| formula | theory | minimum adatom–Zr distance at the TS of the lowest-barrier hop [Å] | vertical distance above the clean surface's outermost atom at the saddle of the minimum-barrier hop [Å] | absolute Hirshfeld spin moment of the adatom at the saddle point of the easiest hop [Bohr magnetons] |
|---|---|---|---|---|
| one adsorbed Ir atom on an Zr(0001) substrate | GGA-PBEsol | 2.47 | 1.75 | 0.00 |